r²SCAN gives AlN:Si (P6₃mc) with [Si] = 6.7×10²⁰ cm⁻³ (1.39% of Al sites) (neutral dopant array, unrelaxed cell (undoped r2SCAN lattice), site symmetry m, SOC off) (remark: not checked against measurements; another form is close in energy, and other methods may prefer it) a net magnetic moment per dopant of 1 μ_B, a Si magnetic moment of 0.10 μ_B and a magnetic moment on the nearest neighbors of Si of 0.14 μ_B.